Computed values

At the r2SCAN+rVV10 level, the cadmium indium selenide Cd₃In₂Se₆ [R3] shows a G-modulus of 14 GPa and a tensile modulus of 37 GPa.
According to r2SCAN, η-carbide Co₂W₄C has a G-modulus of 160 GPa and a tensile modulus of 411 GPa.